Computed values

CuSnZr (P31m), neutral copper on the zirconium site, 27-atom cell, chemical potentials of the pure elements by HSE06 (remark: doubtful: it includes the strain energy of another functional's geometry) => defect formation energy 1.45 eV
Cd5Te6Zn (Pm), neutral interstitial hydrogen, 24-atom cell, chemical potentials of the pure elements by r2SCAN => defect formation energy 1.87 eV
Sb3Zr5 (P6_3/mcm), neutral antimony self-interstitial, Sb-rich case, periodic cell with 48 atoms by r²SCAN+rVV10 (remark: doubtful: it includes the strain energy of another functional's geometry) => defect formation energy -1.82 eV
C2N2Ti3V (P4/mmm), neutral titanium vacancy (next to 4 C and 2 N), 32-atom cell, chemical potentials of the pure elements by BLYP (remark: doubtful: it includes the strain energy of another functional's geometry) => defect formation energy 4.80 eV
LaO4Pd2 (I4_1/a), neutral lanthanum on the palladium site, 28-atom cell, chemical potentials of the pure elements by TM (remark: doubtful: it includes the strain energy of another functional's geometry) => defect formation energy -5.87 eV
InAl7P5As3 (Cm), neutral Al vacancy (site 7 of 7), 32-atom cell, from the pure elements by HSE06 (remark: doubtful: it includes the strain energy of another functional's geometry) => defect formation energy 4.12 eV
tin monoarsenide (I4mm), neutral arsenic vacancy, Sn-rich case, periodic cell with 32 atoms by PBEsol => defect formation energy 0.74 eV
ordered Hf0.5Ti0.5Al2 (F-43m), neutral titanium on the hafnium site, 48-atom cell, chemical potentials of the pure elements by rVV10 (remark: doubtful: it includes the strain energy of another functional's geometry) => defect formation energy 0.32 eV
Pt14RhW (P4/mmm), neutral tungsten on the platinum site (site 4 of 5), 32-atom cell, chemical potentials of the pure elements by r2SCAN => defect formation energy -1.30 eV
NiPt7 (Fm-3m), neutral interstitial oxygen, 32-atom cell, chemical potentials of the pure elements by r2SCAN (remark: doubtful: the cells may be in different spin or electronic states, so their differences needn't come from the stated change) => defect formation energy 0.52 eV
LaO6SrTi2 (I-42m), neutral oxygen vacancy (4-fold site), 40-atom cell, chemical potentials of the pure elements by MACE-MPA-0 (machine-learned potential) => defect formation energy 6.35 eV
ordered Ge0.6875Si0.3125 (Cm), neutral germanium vacancy (site 8 of 11), Ge-rich case, periodic cell with 48 atoms by PBEsol (remark: doubtful: a label or description may not fit the structure that was computed) => defect formation energy 2.25 eV